[DD-RSH-CAM] Nb3TeI7 [P3m1], interstitial H: (+1/0) level relative to the valence band maximum = 0.61 eV, (+1/0) level's depth below the conduction band minimum = 0.74 eV